Computed values

At the vdW-DF3-opt1 level, SrTiP2O8 (P-3, #147) shows a direction-averaged hole mass mh (harmonic mean) of 1.880 m_e.
At the SCAN+rVV10 level, NbV3O10 (Pm, #6) shows a direction-averaged hole mass mh (harmonic mean) of 2.498 m_e.
According to PBEsol, Li4Zn4As3P (Cm, #8) has a direction-averaged hole mass mh (harmonic mean) of 0.170 m_e, a G_Hill of 39.91 GPa, an E_Hill of 99.32 GPa, a highest zone-center phonon frequency of the computed cell of 326.0 cm⁻¹, an excess enthalpy over a mechanical mixture of P63mc LiZnAs and P63mc LiZnP of 3.123 meV per atom and a ν (Hill average) of 0.244.
At the PBEsol level, NaSrSb (F-43m, #216) (remark: doubtful) shows a direction-averaged hole mass mh (harmonic mean) of 3.435 m_e.
At the GAM level, NaIrSe2 (P-3m1, #164) shows a direction-averaged hole mass mh (harmonic mean) of 1.094 m_e, a G_Hill of 28.93 GPa, an E_Hill of 73.31 GPa, a stiffness matrix element C11 of 126.2 GPa and a stiffness matrix element C12 of 37.09 GPa.
At the WC level, ZnScAlSe3Te (P1) shows a direction-averaged hole mass mh (harmonic mean) of 0.905 m_e.
At the r2SCAN+D3(BJ) level, SrLi6F8 (R-3, #148) shows a direction-averaged hole mass mh (harmonic mean) of 4.455 m_e.
At the r2SCAN level, InGa2AlSb3As (P1, #1) shows a direction-averaged hole mass mh (harmonic mean) of 0.105 m_e, a highest zone-center phonon frequency of the computed cell of 321.1 cm⁻¹ and an excess enthalpy over a mechanical mixture of Cm In3AlSb3As and Cm Ga3AlSb3As of 6.371 meV per atom.
At the LDA level, ZrSn2O6 (P-31m, #162) (remark: doubtful) shows a direction-averaged hole mass mh (harmonic mean) of 1.291 m_e.
At the rVV10 level, Sn2H3Br (Cmcm) shows a direction-averaged hole mass mh (harmonic mean) of 0.236 m_e.
According to r2SCAN+rVV10, BiTeF (P3m1, #156) has a direction-averaged hole mass mh (harmonic mean) of 0.456 m_e.
At the HSE06 level, AlGa3PAsSb2 (Pm, #6) shows a direction-averaged hole mass mh (harmonic mean) of 0.147 m_e and an excess enthalpy over a mechanical mixture of Amm2 Ga4PAsSb2 and Amm2 Al4PAsSb2 of 2.118 meV per atom.
According to r2SCAN, ordered Hf0.75Zr0.25O2 (Pm, #6) has a direction-averaged hole mass mh (harmonic mean) of 1.115 m_e, a highest zone-center phonon frequency of the computed cell of 702.2 cm⁻¹ and an excess enthalpy over a mechanical mixture of Pnma HfO2 and Pnma ZrO2 of 0.288 meV per atom.
According to r2SCAN, Rb2SnTeO6 (R3) (remark: doubtful) has a direction-averaged hole mass mh (harmonic mean) of 6.319 m_e.
At the PBEsol level, Ba4AsTe2I (I4/mmm, #139) shows a direction-averaged hole mass mh (harmonic mean) of 0.460 m_e, a G_Hill of 16.45 GPa, an E_Hill of 41.71 GPa, a stiffness matrix element C11 of 76.05 GPa and a stiffness matrix element C12 of 8.49 GPa.
According to PBEsol, Sr2Al2Si2PN5 (P1, #1) has a direction-averaged hole mass mh (harmonic mean) of 0.892 m_e, a G_Hill of 73.33 GPa, an E_Hill of 186.4 GPa, a highest zone-center phonon frequency of the computed cell of 950.1 cm⁻¹, an excess enthalpy over a mechanical mixture of P21 SrAlSiN3 and P21 SrAlSiP3 of 91.96 meV per atom and a ν (Hill average) of 0.271.
At the PBEsol level, LiCu2VSe3S (Cm) (remark: doubtful) shows a direction-averaged hole mass mh (harmonic mean) of 0.629 m_e.
According to PBEsol, SrMgZn2H4F4 (Cmmm, #65) has a direction-averaged hole mass mh (harmonic mean) of 1.603 m_e and a highest zone-center phonon frequency of the computed cell of 1779 cm⁻¹.
At the PBEsol level, AlSb3S2Se4 (Cm, #8) (remark: doubtful) shows a direction-averaged hole mass mh (harmonic mean) of 0.469 m_e.
According to PBEsol+U, La2ZnPtO6 (R-3) has a direction-averaged hole mass mh (harmonic mean) of 1.879 m_e.
At the GAM level, B5As2Sb3 (Imm2, #44) shows a direction-averaged hole mass mh (harmonic mean) of 0.242 m_e.
At the PBEsol level, ScZn2SbSO5 (P1, #1) shows a direction-averaged hole mass mh (harmonic mean) of 1.170 m_e, a G_Hill of 62.84 GPa, an E_Hill of 165.3 GPa, a highest zone-center phonon frequency of the computed cell of 644.7 cm⁻¹, an excess enthalpy over a mechanical mixture of R3 ScZn2SbO6 and R3 ScZn2SbS6 of 49.94 meV per atom and a ν (Hill average) of 0.316.
According to PBEsol, ordered Al0.25Ga0.75O (C2, #5) (remark: doubtful) has a direction-averaged hole mass mh (harmonic mean) of 0.733 m_e.
According to r2SCAN, K3SbS2Se2 (Fmm2, #42) has a direction-averaged hole mass mh (harmonic mean) of 1.315 m_e and a highest zone-center phonon frequency of the computed cell of 367.9 cm⁻¹.
At the PBEsol+D3(BJ) level, In3GaSe3S (Cm) shows a direction-averaged hole mass mh (harmonic mean) of 0.185 m_e.
At the mBJ level, AlB2PAs2 (Imm2) shows a direction-averaged hole mass mh (harmonic mean) of 0.303 m_e.
According to PBEsol, ordered Mg0.75Zn0.25Se (Cmmm, #65) (remark: doubtful) has a direction-averaged hole mass mh (harmonic mean) of 0.551 m_e.
At the PBEsol level, KLiNb2O6 (R3m, #160) shows a direction-averaged hole mass mh (harmonic mean) of 1.575 m_e.
At the PBEsol level, MgZn7S2O6 (P3m1, #156) shows a direction-averaged hole mass mh (harmonic mean) of 0.526 m_e, a G_Hill of 35.78 GPa, an E_Hill of 97.41 GPa, a stiffness matrix element C11 of 163.3 GPa, a stiffness matrix element C12 of 96.99 GPa and a stiffness matrix element C13 of 87.48 GPa.
At the HSE06+D3(BJ) level, Te5Se3O16 (Pm, #6) (remark: doubtful: the cell isn't fully relaxed) shows a direction-averaged hole mass mh (harmonic mean) of 1.101 m_e, a highest zone-center phonon frequency of the computed cell of 921.4 cm⁻¹ and an excess enthalpy over a mechanical mixture of P42/mbc SeO2 and P42/mbc TeO2 of -7.177 meV per atom.
At the PBEsol level, Ba2CaPbTe4 (P2/m, #10) shows a direction-averaged hole mass mh (harmonic mean) of 0.536 m_e, a G_Hill of 19.87 GPa, an E_Hill of 50.53 GPa, a ν (Hill average) of 0.271 and a longitudinal acoustic velocity (polycrystalline average) of 3.304 km s⁻¹.
According to PBEsol, Ca4TaNbN6 (C2) has a direction-averaged hole mass mh (harmonic mean) of 0.529 m_e.